Computed values

a bilayer of HfSSe (Se-Hf-S from the bottom) on GaSe in AbbA AcB stacking, sites lettered from the bottom, anions in capitals, strained to a common lattice; optB86b-vdW (remark: not checked against measurements; sensitive to the choice of valence shells); ΔE vs. AbbA BaC stacking: 62.17 meV per unit cell; interlayer separation measured between the facing planes of atoms: 3.742 Å